trigonal RbScCr2O8 (10-12) (P-3m1), O termination above O and CrO2, from the bulk band edges by r2SCAN meta-GGA -> IP 7.93 eV
Aurivillius-phase Bi2W2O9 (100) (Pbcn), half a plane of O termination above O and W, from the bulk band edges by r2SCAN meta-GGA -> IP 8.26 eV
monoclinic Ag2Sn3Se4 (110) (C2/m), Sn termination above AgSe, from the bulk band edges by r2SCAN+rVV10 -> IP 4.65 eV
monoclinic Ba2Gd(BO3)2Cl (100) (P21/m), O termination above Ba, from the bulk band edges by r2SCAN meta-GGA -> IP 5.84 eV